Computed values

With r2SCAN+rVV10, we obtain for PCl<sub>3</sub> on an initially clean TiO<sub>2</sub>(101) surface, anatase polymorph (coverage 0.86 per nm², intact) (remark: at best metastable, as a reacted form is lower in r2SCAN+rVV10) a net atoms-in-molecules (Bader) charge on the adsorbate of 0.05 e and an adsorption-induced vacuum level shift of -0.37 eV.

With rev-vdW-DF2, we obtain for adsorbed Al(CH<sub>3</sub>)<sub>3</sub>Cl on Co(0001) (remark: a bond is so stretched that an adsorbate may be little more than its pieces; some starts fell apart, so it may be short-lived) a net QTAIM charge on the adsorbate of -0.24 e, a work-function difference between the surface with and without the adsorbate, one adsorbate per 0.85 nm² of -0.68 eV and an ω<sub>max</sub> of the adsorbate (harmonic) of 3010 cm-1.

With rev-vdW-DF2, we obtain for Ti(cyclo[CCHCHCHCH]) adsorbed on Si-terminated C54-TiSi2(111) precovered with 8.8 Si per nm² (1.36 nm² cell) a net QTAIM charge on the adsorbate of 0.15 e, a change in work function due to adsorption of -0.40 eV and an ω<sub>max</sub> of the adsorbate (harmonic) of 3149 cm-1.

With rev-vdW-DF2, we obtain for CH3CH2C adsorbed on Si-terminated tetragonal MoSi2(112) a net QTAIM charge on the adsorbate of -1.59 e, a work-function difference between the surface with and without the adsorbate, one adsorbate per 1.24 nm² of -0.22 eV and an ω<sub>max</sub> of the adsorbate (harmonic) of 3005 cm-1.

Calculations on SbMe3 adsorbed on α-cristobalite SiO2(101) with 4.9 single silanols per nm² (coverage 0.61 per nm², intact) with r2SCAN+rVV10 yield a net atoms-in-molecules (Bader) charge on the adsorbate of 0.08 e and an adsorption-induced vacuum level shift of -0.30 eV.

Calculations on NH<sub>2</sub> on EtCp-precovered Ru(0001) (1.9 EtCp/nm²) (1.59 nm² cell) with rev-vdW-DF2 yield a net QTAIM charge on the adsorbate of -0.37 e, a change in work function due to adsorption of -0.13 eV and an ω<sub>max</sub> of the adsorbate (harmonic) of 3413 cm-1.

Calculations on HfCl<sub>4</sub> adsorbed on the hydroxylated monoclinic HfO<sub>2</sub> (001) surface (7.6 bridging OH/nm²) (coverage 0.95 per nm², intact) with r2SCAN+rVV10 (remark: partly dissociated, with a bond stretched by over 18%) yield a net atoms-in-molecules (Bader) charge on the adsorbate of -0.10 e and an adsorption-induced vacuum level shift of 1.28 eV.

Calculations on 1,3-dimethylimidazol-2-ylidene adsorbed on Mo(110), with half a layer of O in threefold hollows (2×1) (coverage 0.89 per nm², intact) with r2SCAN+rVV10 yield a net atoms-in-molecules (Bader) charge on the adsorbate of 0.13 e and an adsorbate-induced work function change of -1.72 eV.

With r2SCAN+rVV10, we obtain for CH2F2 adsorbed on bare Ir(111) (coverage 0.98 per nm², intact) a net atoms-in-molecules (Bader) charge on the adsorbate of -0.03 e and an adsorbate-induced work function change of -0.49 eV.

Calculations on Si<sub>2</sub>H<sub>6</sub> on beta-Si<sub>3</sub>N<sub>4</sub> (0001) having 6.0 OH/nm² plus 6.0 NH/nm² (coverage 0.67 per nm², intact) with r2SCAN+rVV10 (remark: the surface is metastable, as it has a lower form; some Bader basins are ill defined) yield a net atoms-in-molecules (Bader) charge on the adsorbate of 0.03 e.

Calculations on H<sub>2</sub>S-adsorbed hydroxylated α-Al<sub>2</sub>O<sub>3</sub> (0001) surface, 15.3 bridging OH groups/nm² (coverage 0.73 per nm², intact) with r2SCAN+rVV10 yield a net atoms-in-molecules (Bader) charge on the adsorbate of -0.03 e and an adsorption-induced vacuum level shift of 0.43 eV.

Calculations on SiMe2(NMe2)2 adsorbed on bare AlN(10-10) (coverage 1.08 per nm², intact) with r2SCAN+rVV10 (remark: at best metastable, as a reacted form is lower in r2SCAN+rVV10) yield a net atoms-in-molecules (Bader) charge on the adsorbate of -0.13 e and an adsorption-induced vacuum level shift of -1.92 eV.

With rev-vdW-DF2, we obtain for P2 on the Al/Co-terminated (110) surface of CoAl a net QTAIM charge on the adsorbate of -1.24 e, a work-function difference between the surface with and without the adsorbate, one adsorbate per 0.91 nm² of 0.08 eV and an ω<sub>max</sub> of the adsorbate (harmonic) of 315 cm-1.

With rev-vdW-DF2, we obtain for CH<sub>3</sub>NCH adsorbed on Si-terminated IrSi(011) (axes b < a < c) a net QTAIM charge on the adsorbate of -0.50 e, a work-function difference between the surface with and without the adsorbate, one adsorbate per 1.57 nm² of -0.59 eV and an ω<sub>max</sub> of the adsorbate (harmonic) of 3026 cm-1.

Calculations on GaMe3 adsorbed on GaN(0001), with OH on three in four of the top Ga atoms and H2O on the rest (coverage 0.95 per nm², intact) with r2SCAN+rVV10 (remark: the slab has an unscreened polarization field; the surface is metastable, as it has a lower form; a bond of the surface opens) yield a net atoms-in-molecules (Bader) charge on the adsorbate of -0.03 e and an adsorption-induced vacuum level shift of 0.59 eV.

Calculations on AlCpI adsorbed on Al/Rh-terminated RhAl(110) with rev-vdW-DF2 (remark: some starts fell apart, so it may be short-lived) yield a net QTAIM charge on the adsorbate of 0.17 e, a work-function difference between the surface with and without the adsorbate, one adsorbate per 1.01 nm² of -0.29 eV and an ω<sub>max</sub> of the adsorbate (harmonic) of 3092 cm-1.

With r2SCAN+rVV10, we obtain for octafluorocyclobutane adsorbed on bare W(110) (coverage 0.88 per nm², intact) a net atoms-in-molecules (Bader) charge on the adsorbate of -0.11 e and an adsorbate-induced work function change of -0.25 eV.

With rev-vdW-DF2, we obtain for RhCp(CO)2 adsorbed on Rh(111) precovered with 1.3 (Cp) per nm² (1.57 nm² cell) (remark: it may split as it lands) a net QTAIM charge on the adsorbate of -0.29 e, a change in work function due to adsorption of -0.19 eV and an ω<sub>max</sub> of the adsorbate (harmonic) of 3160 cm-1.

With rev-vdW-DF2, we obtain for CH<sub>3</sub>NCH adsorbed on silicon-terminated CoSi<sub>2</sub>(111) after deposition of 13.5 at./nm² of silicon (1.12 nm² cell) (remark: the surface itself rearranges) a net QTAIM charge on the adsorbate of -1.80 e, a change in work function due to adsorption of -0.26 eV and an ω<sub>max</sub> of the adsorbate (harmonic) of 3016 cm-1.

Calculations on CoCp2 adsorbed on hydroxylated wurtzite ZnO(10-10), with 3.0 terminal OH, 3.0 bridging OH and 3.0 H2O per nm² (coverage 0.75 per nm², intact) with r2SCAN+rVV10 (remark: the gap nearly closes, so it's sensitive to the cell and method) yield a net atoms-in-molecules (Bader) charge on the adsorbate of 0.34 e, an adsorption-induced vacuum level shift of -1.30 eV and an adsorbate magnetic moment, Hirshfeld spin analysis, magnitude of 0.61 Bohr magnetons.

With rev-vdW-DF2, we obtain for Mo(HF)NF4 adsorbed on Mo/N-terminated β-Mo2N(001) (remark: some starts fell apart, so it may be short-lived) a net QTAIM charge on the adsorbate of -2.32 e, a work-function difference between the surface with and without the adsorbate, one adsorbate per 1.08 nm² of 0.18 eV and an ω<sub>max</sub> of the adsorbate (harmonic) of 3454 cm-1.

With rev-vdW-DF2, we obtain for CHC(O)CF2O adsorbed on Cu(111) a net QTAIM charge on the adsorbate of -1.48 e, a work-function difference between the surface with and without the adsorbate, one adsorbate per 0.9 nm² of 0.70 eV and an ω<sub>max</sub> of the adsorbate (harmonic) of 2918 cm-1.

With r2SCAN+rVV10, we obtain for Ge(100)-(2×1) with one OH and one H on each dimer (OH all on the same side of the row) and adsorbed SiH<sub>4</sub> (coverage 0.78 per nm², intact) a net atoms-in-molecules (Bader) charge on the adsorbate of 0.00 e and an adsorption-induced vacuum level shift of 0.03 eV.

Calculations on NF3 adsorbed on bare amorphous InGaZnO4 (coverage 0.86 per nm², intact) with r2SCAN+rVV10 (remark: one small patch, and a learned potential made the glass; at best metastable, as a reacted form is lower in r2SCAN+rVV10) yield a net atoms-in-molecules (Bader) charge on the adsorbate of 0.02 e and an adsorption-induced vacuum level shift of -0.32 eV.

Calculations on SiCl<sub>4</sub> adsorbate on a free graphene layer (coverage 0.77 per nm², intact) with r2SCAN+rVV10 yield a net atoms-in-molecules (Bader) charge on the adsorbate of 0.00 e and an adsorbate-induced work function change of 0.02 eV.

Calculations on Ta(NtBu)(NEt2)3 adsorbed on bare Si(100), with buckled dimers (p(2×2)) (coverage 0.42 per nm², intact) with r2SCAN+rVV10 (remark: at best metastable, as a reacted form is lower in r2SCAN+rVV10) yield a net atoms-in-molecules (Bader) charge on the adsorbate of -0.37 e and an adsorption-induced vacuum level shift of -1.16 eV.

Calculations on PF<sub>3</sub> adsorbed on aluminum-terminated RuAl(100) after deposition of 7.4 at./nm² of aluminum (1.07 nm² cell) with rev-vdW-DF2 yield a net QTAIM charge on the adsorbate of -0.29 e, a change in work function due to adsorption of 0.02 eV and an ω<sub>max</sub> of the adsorbate (harmonic) of 822 cm-1.

With rev-vdW-DF2, we obtain for SiCl<sub>2</sub>SiCl<sub>3</sub>* on Si-terminated NbSi<sub>2</sub>(10-12) a net QTAIM charge on the adsorbate of -0.48 e, a work-function difference between the surface with and without the adsorbate, one adsorbate per 1.53 nm² of 0.39 eV and an ω<sub>max</sub> of the adsorbate (harmonic) of 564 cm-1.